Within PBEsol on HSE06 geometries, the complex formed by a Zr-for-Hf substitution and a Lu-for-Hf substitution (Zr_Hf–Lu_Hf) in monoclinic hafnium oxide (P2_1/c) (charge +1, spin 1, about C1 symmetry, nucleus: Lu with 7 O at 2.13 to 2.43 Å, part of the defect, 2.25 Å from the atom with the most spin) (remark: the isotropic part lacks core polarization) is found to have an isotropic ¹⁷⁵Lu hyperfine coupling a of -15.5 MHz and an anisotropic ¹⁷⁵Lu hyperfine constant b (A∥ = a + 2b) of 3.83 MHz.